SrK4Se2F2 [No. 123], -1.2% strain applied along the [001] axis by LDA => mean atomic volume 31.9 Å^3/atom
W3Ta3PtAg [Pmmm] by r2SCAN+SOC => mean atomic volume 16.6 Å^3/atom